Computed values

Within DFT (PBEsol), cubic VFeSb (in the NbFeSb lattice) is found to have a lowest optical phonon at the zone centre (negative if imaginary) of 184.8 cm⁻¹. Within vdW-DF-C09, CdHgSTe [P3m1] (ε<sub>biax</sub> = -1.5% in the (0001) plane) is found to have a lowest optical phonon at the zone centre (negative if imaginary) of 10.59 cm⁻¹. wurtzite lithium fluoride was studied in DFT (PBE), where its lowest optical phonon at the zone centre (negative if imaginary) equals 143.5 cm⁻¹, its mean electronic relative permittivity equals 1.869, its long-wavelength refractive index (mean over directions) equals 1.367 and its birefringence (extraordinary less ordinary index) equals 0.007. In experiments on LiF (Fm-3m), the electronic permittivity is 2 and the refractive index is 1.392 (at 632.8 nm). A sheet of NiO was studied in rigid-ion Morse (force field), where its lowest optical phonon at the zone centre (negative if imaginary) equals 503.6 cm⁻¹. GeSiO<sub>4</sub> [Cmmm] (+1.12% shear deformation between [001] and [100]) was studied in rigid-ion Morse (force field), where its lowest optical phonon at the zone centre (negative if imaginary) equals 189.2 cm⁻¹. Within PET-OMat-S (machine-learned potential), Ni<sub>2</sub>Al<sub>3</sub> [P-3m1] (in the Pt<sub>2</sub>Al<sub>3</sub> lattice) is found to have a lowest optical phonon at the zone centre (negative if imaginary) of 140.5 cm⁻¹. PdSe [P63/mmc] was studied in r2SCAN meta-GGA, where its lowest optical phonon at the zone centre (negative if imaginary) equals 84.53 cm⁻¹. Within DFT (PBE), BaSrTi2O6 [P4/mmm] is found to have a lowest optical phonon at the zone centre (negative if imaginary) of -184.7 cm⁻¹, a mean electronic relative permittivity of 6.544 and a long-wavelength refractive index (mean over directions) of 2.558. Experiment gives Ba0.5Sr0.5TiO3 (alloy, Pm-3m) an electronic permittivity of 5.72 (298 K, square of refractive index, film deposited at 40% OMR, refractive index squared) and a refractive index of 2.37 (film, at 600 nm, 298 K). Within Stillinger-Weber (force field), HgZnSeTe [R3m] (biaxially strained by +2.4% in the (0001) plane, cell otherwise fixed) is found to have a lowest optical phonon at the zone centre (negative if imaginary) of 56.07 cm⁻¹. wurtzite gallium arsenide [P6<sub>3</sub>mc] was studied in DFT-LDA, where its lowest optical phonon at the zone centre (negative if imaginary) equals 54.07 cm⁻¹. Ca<sub>2</sub>ZrTiO<sub>4</sub>S<sub>2</sub> [I4mm] was studied in MACE-MPA-0 (machine-learned potential), where its lowest optical phonon at the zone centre (negative if imaginary) equals 136.6 cm⁻¹. Within GFN1-xTB (tight binding), GeSi<sub>3</sub> [Pmn2<sub>1</sub>] (ε<sub>biax</sub> = +1.5% in the (010) plane) is found to have a lowest optical phonon at the zone centre (negative if imaginary) of 83.91 cm⁻¹. Within DFT (PBEsol), RuCuTi<sub>2</sub> [P4/mmm] is found to have a lowest optical phonon at the zone centre (negative if imaginary) of 146.4 cm⁻¹. Cd<sub>3</sub>Mg<sub>3</sub>S<sub>5</sub>Se [Pmm2] was studied in SevenNet-0 (machine-learned potential), where its lowest optical phonon at the zone centre (negative if imaginary) equals 45.41 cm⁻¹. Cs2AgGaCl6 [P-3m1] (+1.6% uniaxial strain along [0001]) was studied in SevenNet-l3i5+D3(BJ) (machine-learned potential), where its lowest optical phonon at the zone centre (negative if imaginary) equals 28.55 cm⁻¹. Within DFT (PBEsol), orthorhombic magnesium silicon nitride (under uniaxial strain of +1.2% in the [010] direction) is found to have a lowest optical phonon at the zone centre (negative if imaginary) of 213.9 cm⁻¹.